Computed values

chromium dinitride (CrN2) [#194], neutral O in an interstitial position (O_i), 54-site supercell, μ_N at the N-rich limit
functional: PBEsol
formation energy: 5.33 eV

Pt2S2SeTe [Cm], neutral Se vacancy (site 1 of 2), 36-atom cell, from the pure elements
functional: r2SCAN+D3(BJ)
formation energy: 1.98 eV

H3OBr, neutral vacant Br site (Va_Br) in a sheet, pure-element reservoirs, 35-atom supercell
functional: r2SCAN+D3(BJ)-ATM
formation energy: 4.05 eV

Li2TlGaSe4 [#82], neutral antisite Ga on the Tl sublattice (Ga_Tl), pure-element reservoirs, 64-atom supercell
functional: r2SCAN+D4
remark: doubtful: it includes the strain energy of another functional's geometry
formation energy: -1.11 eV

Sc2Ti2Sn2O [#139], neutral vacant O site (Va_O), pure-element reservoirs, 35-atom supercell
functional: LDA
remark: doubtful: it includes the strain energy of another functional's geometry
formation energy: 6.28 eV

SrB2PbO6 [R-3], neutral Sr vacancy, 40-atom cell, from the pure elements
functional: r2SCAN+rVV10
formation energy: 11.81 eV

silicon dioxide (SiO2) [#1], neutral C in an interstitial position (C_i), 24-site supercell, μ_O at the O-rich limit
functional: r²SCAN
formation energy: 4.31 eV

Hf5CrN6 [P2/m], neutral N interstitial, 24-atom cell, from the pure elements
functional: PBEsol
formation energy: 1.82 eV

Zn4S3Se [#8], neutral vacant S site (Va_S) (site 5 of 6), pure-element reservoirs, 32-atom supercell
functional: HSE06
formation energy: 3.99 eV

Y3ScO6 [#36], neutral vacant Sc site (Va_Sc), pure-element reservoirs, 40-atom supercell
functional: MACE-MPA-0 (machine-learned potential)
formation energy: 9.99 eV

BaRh6Ge4 [P-6m2], neutral Rh-on-Ge antisite (9-fold site), 33-atom cell, from the pure elements
functional: PBEsol
formation energy: 3.98 eV

Sc3InAl2N6 [C2/m], neutral In-on-Sc antisite (site 2 of 2), 36-atom cell, from the pure elements
functional: BEEF-vdW
remark: doubtful: it includes the strain energy of another functional's geometry
formation energy: 4.95 eV

Mn2Cr3FeO8 [#166], neutral antisite Fe on the Mn sublattice (Fe_Mn), pure-element reservoirs, 28-atom supercell
functional: MS0
remark: doubtful: it includes the strain energy of another functional's geometry
formation energy: 1.55 eV

Pt5TlP [P4/mmm], neutral Tl-on-Pt antisite (11-fold site), 28-atom cell, from the pure elements
functional: HSE06
remark: doubtful: it includes the strain energy of another functional's geometry
formation energy: 2.59 eV

La2AsTe [#166], neutral antisite Te on the As sublattice (Te_As), pure-element reservoirs, 28-atom supercell
functional: rMS-RPBEl
remark: doubtful: it includes the strain energy of another functional's geometry
formation energy: 0.11 eV

YGe2TaO8 [#119], neutral vacant O site (Va_O) (site 1 of 2), pure-element reservoirs, 36-atom supercell
functional: LDA
remark: doubtful: it includes the strain energy of another functional's geometry
formation energy: 3.75 eV

PbSnS2 [#166], neutral antisite Pb on the S sublattice (Pb_S) (next to 6 Pb), pure-element reservoirs, 32-atom supercell
functional: PET-OMat-S (machine-learned potential)
formation energy: 2.94 eV

Hf2TiNbSi8 [C222], neutral Hf-on-Si antisite (next to 3 Hf, 1 Nb, 9 Si and 1 Ti), 36-atom cell, from the pure elements
functional: r2SCAN+SOC
remark: doubtful: it includes the strain energy of another functional's geometry
formation energy: 1.37 eV

Ti2TaNbC4 [#47], neutral vacant Nb site (Va_Nb), pure-element reservoirs, 32-atom supercell
functional: PBEsol
formation energy: 6.83 eV

Ca2Pd2Si [Fdd2], neutral Pd-on-Ca antisite, 30-atom cell, from the pure elements
functional: HSE06
remark: doubtful: it includes the strain energy of another functional's geometry
formation energy: 0.84 eV

Fe3S8 [#148], neutral vacant S site (Va_S) (3-fold site), 33-site supercell, μ_S at the S-rich limit
functional: PET-OMat-S (machine-learned potential)
formation energy: 1.93 eV

La6Ga2NO [#225], neutral La self-interstitial (La_i), pure-element reservoirs, 30-atom supercell
functional: PBEsol
formation energy: 3.08 eV

V5MnSi2 [#115], neutral vacant vanadium site (Va_V) (site 2 of 2), pure-element reservoirs, 32-atom supercell
functional: PBEsol
formation energy: 2.98 eV

SrAu2Al2 [#129], neutral vacant Sr site (Va_Sr), pure-element reservoirs, 40-atom supercell
functional: HSE06
remark: doubtful: it includes the strain energy of another functional's geometry
formation energy: 3.39 eV